First-principles data

formula & space group & system & method & result \\
\hline
Zr3Pt & Pm-3n & - & r2SCAN & calculated density 9.66 g/cc; energy above the convex hull of competing phases 20 meV per atom; cohesive energy 6.29 eV atom⁻¹; N(E$_F$) 1.21 per eV per atom \\
Na$_2$BaSb$_2$ & I4/mmm & - & r²SCAN+rVV10 & calculated density 4.38 g/cc; energy above the convex hull of competing phases 20 meV per atom; cohesive energy 2.82 eV atom⁻¹; N(E$_F$) 0.04 per eV per atom \\
Mn$_7$O$_6$F$_2$ & Cm & - & r²SCAN+U & calculated density 3.95 g/cc; energy above the convex hull of competing phases 120 meV per atom \\
ThNi$_2$ & P6/mmm & nonmagnetic calculation & r2SCAN & calculated density 10.67 g/cc; cohesive energy 5.45 eV atom⁻¹; N(E$_F$) 1.08 per eV per atom \\
KTiTaO$_5$ & P2$_1$/m & - & r²SCAN+U & calculated density 4.74 g/cc; energy above the convex hull of competing phases 73 meV per atom \\
distorted antiperovskite Ca$_3$AsN & - & - & r2SCAN & calculated density 3.26 g/cc; energy above the convex hull of competing phases -132 meV per atom; cohesive energy 4.08 eV atom⁻¹ \\
NaSbF$_6$ & R$\bar{3}$ & - & r2SCAN & calculated density 3.54 g/cc; energy above the convex hull of competing phases -193 meV per atom; cohesive energy 3.84 eV atom⁻¹ \\
NaSr$_3$BiO$_6$ & R$\bar{3}$c & - & r2SCAN & calculated density 5.84 g/cc; energy above the convex hull of competing phases -55 meV per atom; cohesive energy 4.68 eV atom⁻¹ \\
Cs4Pb3P4S15 & P1 & - & r2SCAN & calculated density 3.68 g/cc; cohesive energy 3.49 eV atom⁻¹ \\
KAcTe$_2$ & R$\bar{3}$m & - & r²SCAN+rVV10 & calculated density 5.31 g/cc; energy above the convex hull of competing phases -107 meV per atom; cohesive energy 4.20 eV atom⁻¹ \\
KLaAg2Te4 & I4mm & - & r²SCAN+rVV10 & calculated density 6.41 g/cc; energy above the convex hull of competing phases 53 meV per atom; cohesive energy 3.57 eV atom⁻¹; N(E$_F$) 0.14 per eV per atom \\
Nd3Ni2B2N3 & I4/mmm & - & PBE & calculated density 7.55 g/cc; energy above the convex hull of competing phases -5 meV per atom; N(E$_F$) 0.41 per eV per atom \\
Co3Ni3BP2 & P-62m & - & r2SCAN & calculated density 7.92 g/cc; energy above the convex hull of competing phases 67 meV per atom; cohesive energy 4.92 eV atom⁻¹; N(E$_F$) 0.58 per eV per atom \\
Si$_9$P$_4$H$_{18}$ & R3 & - & r2SCAN & calculated density 0.66 g/cc; energy above the convex hull of competing phases 23 meV per atom; cohesive energy 3.17 eV atom⁻¹ \\
Mg$_2$BeSe$_3$ & Imm2 & - & r2SCAN & calculated density 3.55 g/cc; cohesive energy 3.71 eV atom⁻¹ \\
RbNiI$_3$ & P6$_3$/mmc & - & r²SCAN+rVV10 & calculated density 5.05 g/cc; energy above the convex hull of competing phases 53 meV per atom; cohesive energy 2.85 eV atom⁻¹ \\